SCAN+rVV10 gives SrTiIr(100) (P4/nmm, #129) (6.4 Å thin film) a work function of 3.35 eV.
r2SCAN+SOC gives La2ZnSi(010) (P21/m, #11) (4.1 Å thin film) a work function of 2.37 eV.
HSE06 predicts that B5PAs3Sb(11-20) (R3m, #160) (5.1 Å thin film) (remark: doubtful) has a work function of 5.56 eV.
SCAN+rVV10 gives Sr2CaAg6(10-10) (P6/mmm, #191) (14.1 Å thin film) a work function of 3.33 eV.